Calculated properties

| Formula | Symmetry | Functional | Result |
|---|---|---|---|
| BaCaPt₂Zn₂ | P3̄m1 | r²SCAN | worst-axis resistivity scaling figure of merit ρ_0 × λ 60.0 ×10⁻¹⁶ Ω m² |
| Sr₄Al₃Ge | Pmm2 | r²SCAN | worst-axis resistivity scaling figure of merit ρ_0 × λ 65.4 ×10⁻¹⁶ Ω m²; transport spin polarization -13 % |
| BaSr₂Pd₉ | R3̄m | r²SCAN | worst-axis resistivity scaling figure of merit ρ_0 × λ 41.9 ×10⁻¹⁶ Ω m² |
| Sc₂CuZn | P4/mmm | r²SCAN | worst-axis resistivity scaling figure of merit ρ_0 × λ 13.2 ×10⁻¹⁶ Ω m² |
| ordered CrAs₀.₅P₀.₅ | Pmmn | r²SCAN | worst-axis resistivity scaling figure of merit ρ_0 × λ 46.6 ×10⁻¹⁶ Ω m² |
| SrMg3In4 | P4/mmm | r²SCAN | worst-axis resistivity scaling figure of merit ρ_0 × λ 13.8 ×10⁻¹⁶ Ω m² |
| MnNi₉Sb₂ | P4/mmm | r²SCAN | worst-axis resistivity scaling figure of merit ρ_0 × λ 34.3 ×10⁻¹⁶ Ω m²; transport spin polarization 54 % |
| Co3Ni12Ga | P4/mmm | r²SCAN | worst-axis resistivity scaling figure of merit ρ_0 × λ 13.4 ×10⁻¹⁶ Ω m²; transport spin polarization 56 % |
| Nb₃Ni₂Pt₃ | Immm | r²SCAN | worst-axis resistivity scaling figure of merit ρ_0 × λ 16.0 ×10⁻¹⁶ Ω m² |
| LiSc₂SnO | P4/mmm | r²SCAN | worst-axis resistivity scaling figure of merit ρ_0 × λ 27.1 ×10⁻¹⁶ Ω m² |
| YIn2SnSe4 | P2/m | r²SCAN+rVV10 | worst-axis resistivity scaling figure of merit ρ_0 × λ 109 ×10⁻¹⁶ Ω m² |
| V₄CrFe | P4/mmm | r²SCAN | worst-axis resistivity scaling figure of merit ρ_0 × λ 16.7 ×10⁻¹⁶ Ω m²; transport spin polarization 3 % |